Simulation summary

dried amorphous SiO$_{2}$ surface with strained, exposed Si and a free OH density of 1.4 nm⁻², N atom (in C9H17N2Zr; bonded to 2 C and Zr; N-C 1.44 to 1.46 Å, N-Zr 2.05 Å) of reacted ZrCp(NMe2)3 (split into C9H17N2Zr (on O) and C2H6N (on Si)), coverage 0.69 per nm²
functional: HSE06 ΔSCF on r²SCAN+rVV10 geometries
remark: not checked against measurements; one small patch, and a learned potential made the glass; the surface is metastable, as it has a lower form; other products may be lower
N 1s binding energy shift with respect to N bound to 2 C and one Zr in gas-phase CpZr(NMe2)3: 0.29 eV

pseudomorphic Al0.25Ga0.75N on GaN(0001), N atom (bonded to 1 H at 1.01 Å and 3 Ga at 1.95 Å; bonded to the added H; 3.7 Å into the Al0.25Ga0.75N from the interface at the Ga face (0001) of GaN) at interstitial H (charge +1; 2.7 Å into the Al0.25Ga0.75N from the interface at the Ga face (0001) of GaN) in a stack
functional: HSE06 ΔSCF
remark: atoms' shifts narrowly missed their lab check; one small model of the interface; the alloy is an ordered stand-in
N 1s chemical shift relative to the same atom in the absence of the defect: 1.26 eV

non-crystalline Al$_{2}$O$_{3}$ carrying 7.2 OH per nm² of surface, N atom (in C12H33HfN4; bonded to H, 2 C and Hf; donating an H bond to O) of reacted Hf(NEtMe)4 (turned into C12H33HfN4 (with H from the slab, on O)), coverage 0.45 per nm²
functional: r²SCAN ΔSCF on r²SCAN+rVV10 geometries
remark: not checked against measurements; one small patch, and a learned potential made the glass; the surface is metastable, as it has a lower form; other products may be lower
N 1s core-electron binding energy (CEBE) relative to that of N with 2 C and one Hf as bonded neighbors in the free TEMAH molecule: 1.94 eV
initial-state contribution to the N 1s core-level shift relative to N bonded to 2 C and Hf in gas-phase Hf(NEtMe)4: 2.18 eV
relaxation contribution to the N 1s chemical shift, referenced to N bonded to 2 C and one Hf in the free Hf(NEtMe)4 molecule: -0.24 eV

CoSi$_{2}$(111) (bare, Si-Co-Si termination), N atom (in C8H21N2Si; bonded to H, C and Si) of reacted SiH2(NHtBu)2 (split into C8H21N2Si (on Co and Si) and H (on Co and Si)), coverage 0.91 per nm²
functional: PBEsol ΔSCF on r²SCAN+rVV10 geometries
remark: not checked against measurements; other products may be lower
core-level N 1s binding-energy shift (relative to N bonded to H, C and Si in gaseous SiH2(NHtBu)2, after adding the adsorbate-free surface's work function): -0.51 eV

amorphous HfO$_{2}$ sandwiched between TiN(001) electrodes with 5.2 additional O atoms/nm², N atom (bonded to 6 Ti at 2.08 to 2.16 Å; 3.0 Å from the defect's centre; 2.2 Å into the electrode from the electrode's outer plane) at an N vacancy (4.3 Å into the electrode from the electrode's outer plane) in a stack
functional: PBEsol ΔSCF on r²SCAN geometries
remark: atoms' shifts narrowly missed their lab check; one small model of the interface; the stack has a lower, rebuilt form; includes a wider rearrangement of the stack
N 1s chemical shift relative to the same atom in the absence of the defect: 0.41 eV
N 1s chemical shift due to initial-state effects, relative to the same atom in the defect-free system: 0.33 eV
core-hole screening contribution to the N 1s shift with respect to the same atom in the absence of the defect: 0.08 eV

bare Si(100), with buckled dimers (p(2×2)), N atom (bonded to 2 C and Al, and to Si of the surface; one of 2 alike) of intact adsorbed Al(NMe2)3, coverage 0.85 per nm²
functional: PBEsol ΔSCF on r²SCAN+rVV10 geometries
remark: not checked against measurements
binding-energy shift of the N 1s photoelectron peak relative to N attached to 2 C and one Al in gaseous tris(dimethylamino)alane: 1.10 eV

(0001) face of ruthenium with 25% of its hcp hollows filled by oxygen in a 2×2 superstructure, N atom (bonded to 2 C and Si) of intact adsorbed SiMe3(NMe2), coverage 0.99 per nm²
functional: r²SCAN ΔSCF on r²SCAN+rVV10 geometries
remark: not checked against measurements
N 1s core-level shift vs. N bound to 2 C and Si in gas-phase DMATMS after adding the work function of the adsorbate-free surface: -0.16 eV
initial-state shift ΔE$_{init}$(N 1s) relative to N bonded to 2 C and Si in a free SiMe3(NMe2) molecule, corrected by adding the work function of the slab without adsorbate: 2.20 eV
final-state component of the N 1s CLS vs N bonded to 2 C and Si in Me3SiNMe2(g), with the adsorbate-free surface work function Φ added: -2.36 eV

(111) face of TiN with a full O adlayer, one-third H-capped, occupying the positions of the missing next N layer, N atom (in C6H20N3Sn, which has no bond to the surface; bonded to H, 2 C and Sn; donating an H bond to O; one of 2 alike) of reacted Sn(NMe2)4 (split into C6H20N3Sn (with H2 from the slab, with no bond to the surface) and C2H7N (with H from the slab, with no bond to the surface)), coverage 1.08 per nm²
functional: RPBE ΔSCF on r²SCAN+rVV10 geometries
remark: not checked against measurements; an idealized termination; other products may be lower; the hole is probably overscreened in this small cell
Fermi-referenced nitrogen 1s binding energy plus the adsorbate-free surface's work function, minus the 1s binding energy of nitrogen bonded to 2 C and Sn in gaseous Sn(NMe2)4: 0.47 eV

SiO$_{2}$ on the Si$_{3}$N$_{4}$ substrate, N atom (bonded to 3 Si at 1.67 to 1.84 Å; 1.8 Å from the defect's centre; 1.8 Å into the amorphous Si3N4 from the interface) at a Si dangling bond (backed by two N and one O) (charge 0; spin moment 1 μB; 0.7 Å into the amorphous Si3N4 from the interface) in a stack
functional: HSE06 ΔSCF
remark: atoms' shifts narrowly missed their lab check; one small model of the interface; the mean of any spin-split line
N 1s CLS vs. mean BE inside defect-free a-Si$_{3}$N$_{4}$: 0.12 eV

amorphous HfO2 with 6.7 OH per nm², N atom (bonded to 2 C and Si, and to Hf of the surface) of intact adsorbed SiMe3(NMe2), coverage 0.84 per nm²
functional: r²SCAN ΔSCF on r²SCAN+rVV10 geometries
remark: not checked against measurements; one small patch, and a learned potential made the glass
binding-energy offset of the N 1s XPS peak from that of N bonded to 2 C and one Si in gas-phase N-(trimethylsilyl)dimethylamine: -0.27 eV
initial-state N 1s binding-energy shift vs. N bound to 2 C and Si in gas-phase (dimethylamino)trimethylsilane (DMATMS): 1.13 eV
final-state contribution to the N 1s core-level shift relative to N bonded to 2 C and Si in gas-phase SiMe3(NMe2): -1.40 eV

GaN(0001), with NH2 on three in four of the top Ga atoms and NH3 on the rest, surface N atom (bonded to 4 Ga; 2.6 Å below the surface's top heavy atom; one of 12 alike)
functional: PBEsol ΔSCF on r²SCAN+rVV10 geometries
remark: its lab check passed, but had no case like this; the slab has an unscreened polarization field; the slab's own field lowers the top's lines by roughly 0.2 eV against the substrate's
binding energy offset of the nitrogen 1s photoemission peak from the substrate's own peak: -0.01 eV

bare Co(0001), N atom (in C6H18N3Si; bonded to 2 C and Si, and to Co of the surface; one of 2 alike) of reacted SiH(NMe2)3 (split into C6H18N3Si (on Co) and H (on Co)), coverage 1.19 per nm²
functional: RPBE ΔSCF on r²SCAN+rVV10 geometries
remark: not checked against measurements; other products may be lower
N 1s XPS chemical shift vs. gas-phase SiH[N(CH3)2]3 (N bonded to 2 C and Si) after adding the surface's pre-adsorption work function: -0.15 eV

(0001)-oriented wurtzite-phase ZnO, surface-hydroxylated to 5.6 bridging OH groups/nm², N atom (in C6H18N3Sn; bonded to 2 C and Sn) of the adsorbed product of the step O-H* + Sn(NMe2)4 → O-Sn(NMe2)3* + HNMe2, coverage 0.92 per nm²
functional: HSE06 ΔSCF on r²SCAN+rVV10 geometries
remark: not checked against measurements; the slab has an unscreened polarization field; the product may have lower forms
nitrogen 1s binding energy minus that of nitrogen bonded to 2 carbon atoms and one tin atom in gaseous Sn(NMe2)4: -2.31 eV

β-Si$_{3}$N$_{4}$ (0001) facet functionalized with NH$_{2}$ at 6.0/nm² and NH at 6.0/nm², N atom (in C2H7AlN; bonded to 2 H and Al; accepting 3 H bonds from N) of the adsorbed product of the step N-AlEt2* + NH3 → N-AlEt(NH2)* + C2H6 (earlier: AlEt3 monomer binds at N-H and loses Et as C2H6), coverage 0.67 per nm²
functional: PBEsol ΔSCF on r²SCAN+rVV10 geometries
remark: not checked against measurements; the product may have lower forms
N 1s BE shift from N with 3 bonded H neighbors in NH$_{3}$ vapor: -3.72 eV

Al$_{2}$O$_{3}$-on-Al$_{0.25}$Ga$_{0.75}$N heterostructure with (0001) substrate orientation, N atom (bonded to 1 Al at 1.91 Å and 3 Ga at 1.94 to 1.97 Å; 3.2 Å from the defect's centre; 6.1 Å into the Al0.25Ga0.75N from the interface at the N face (000-1) of Al0.25Ga0.75N) at an N vacancy (charge +1; 6.1 Å into the Al0.25Ga0.75N from the interface at the N face (000-1) of Al0.25Ga0.75N) in a stack
functional: HSE06 ΔSCF
remark: atoms' shifts narrowly missed their lab check; one small model of the interface; the glass has partly ordered
N 1s binding energy shift referenced to the average in the interior of defect-free Al$_{0.25}$Ga$_{0.75}$N: 0.44 eV

pristine W(110), N atom (bonded to 2 C and Hf, and to W of the surface; one of 3 alike) of intact adsorbed Hf(NMe2)4, coverage 0.88 per nm²
functional: r²SCAN ΔSCF on r²SCAN+rVV10 geometries
remark: not checked against measurements; at best metastable, as a reacted form is lower
N 1s core-level shift relative to N bonded to 2 C and Hf in gas-phase Hf(NMe2)4 (adsorbate-free surface's work function added): 0.66 eV
initial-state contribution to the N 1s core-level shift relative to N bonded to 2 C and Hf in gas-phase Hf(NMe2)4, with the work function of the adsorbate-free surface added: 2.78 eV
final-state (screening) part of the N 1s shift (relative to N bonded to 2 C and Hf in gaseous Hf(NMe2)4, after adding the adsorbate-free surface's work function): -2.12 eV